DFT results

B2 TiRu (Pm-3m), +3% uniaxial strain along [001] | SevenNet-l3i5 (machine-learned potential) | lowest zone-centre optic mode frequency (negative when imaginary): 140.7 cm^-1
Ce₂YO₃ (cerium yttrium oxide) (P-3m1) | PBEsol | lowest zone-centre optic mode frequency (negative when imaginary): 117.8 cm^-1
Ta₃Mn₃Sb₂ (tantalum manganese antimonide) (Pmm2) | PET-OMat-S (machine-learned potential) | lowest zone-centre optic mode frequency (negative when imaginary): 52.54 cm^-1
CoPdNi intermetallic (P3m1) | MACE-MPA-0 (machine-learned potential) | lowest zone-centre optic mode frequency (negative when imaginary): 98.93 cm^-1
Sc3Y2N5 (I4/mmm) | PET-OMat-S+D3(BJ) (machine-learned potential) | lowest zone-centre optic mode frequency (negative when imaginary): 104.6 cm^-1
lanthanum platinum bismuthide (F-43m), on the lattice of LuPtBi | SevenNet-0 (machine-learned potential) | lowest zone-centre optic mode frequency (negative when imaginary): 101.3 cm^-1
MoSeTe, 2D sheet | PET-OMAD-S (machine-learned potential) | lowest zone-centre optic mode frequency (negative when imaginary): 135.4 cm^-1
hexagonal close-packed magnesium | PET-OMat-S (machine-learned potential) | lowest zone-centre optic mode frequency (negative when imaginary): 130.9 cm^-1
CaMg₂Bi₂ intermetallic (P-3m1) | LDA | lowest zone-centre optic mode frequency (negative when imaginary): 61.42 cm^-1
Sn₂CGe (P6₃mc) | PET-OMat-S (machine-learned potential) | lowest zone-centre optic mode frequency (negative when imaginary): 35.56 cm^-1
B1 zirconium nitride, -2.4% uniaxial strain along [110], other dimensions held | SevenNet-l3i5 (machine-learned potential) | lowest zone-centre optic mode frequency (negative when imaginary): 468.9 cm^-1
15R-SiC (R3m) | PBE | lowest zone-centre optic mode frequency (negative when imaginary): 162.8 cm^-1
In₂Ba₃O₅Cl₂ (I4/mmm) | PET-OMAD-S (machine-learned potential) | lowest zone-centre optic mode frequency (negative when imaginary): 14.53 cm^-1
SiGe (Pmma), +3.6% uniaxial strain along [001], other dimensions held | PBE | lowest zone-centre optic mode frequency (negative when imaginary): 102.2 cm^-1
LaYTa₂O₈ (lanthanum yttrium tantalum oxide) (C2) | MACE-MPA-0+D3(BJ) (machine-learned potential) | lowest zone-centre optic mode frequency (negative when imaginary): 104.1 cm^-1
Pb₃HgTe₄ (lead mercury telluride) (R-3m) | PET-OMat-S (machine-learned potential) | lowest zone-centre optic mode frequency (negative when imaginary): 15.14 cm^-1
K₂CdZnP₂ (potassium cadmium zinc phosphide) (P-6m2) | PET-MAD-S 1.6 (machine-learned potential) | lowest zone-centre optic mode frequency (negative when imaginary): 55.14 cm^-1
CoBaOSe (Cmcm) | SevenNet-l3i5 (machine-learned potential) | lowest zone-centre optic mode frequency (negative when imaginary): 48.02 cm^-1
Y₂ScAlO₆ (yttrium scandium aluminum oxide) (P4/mmm) | SevenNet-l3i5 (machine-learned potential) | lowest zone-centre optic mode frequency (negative when imaginary): -221.3 cm^-1
ZnPdAl₂ intermetallic (Fm-3m) | PET-OMAD-S (machine-learned potential) | lowest zone-centre optic mode frequency (negative when imaginary): 65.29 cm^-1
SnSi₃ (tin silicide) (R3m), on the lattice of GeSi3 | PBE | lowest zone-centre optic mode frequency (negative when imaginary): 49.26 cm^-1
GaAlBi2 (P-4m2), +1% uniaxial strain along [001] | LDA | lowest zone-centre optic mode frequency (negative when imaginary): 36.67 cm^-1
Al₂TaNbO₈ (aluminum tantalum niobium oxide) (Cm) | SevenNet-l3i5 (machine-learned potential) | lowest zone-centre optic mode frequency (negative when imaginary): 99.75 cm^-1
MgNi₂O₃ (magnesium nickel oxide) (P-3m1), -3% biaxial strain in the (0001) plane | PBEsol | lowest zone-centre optic mode frequency (negative when imaginary): 166.9 cm^-1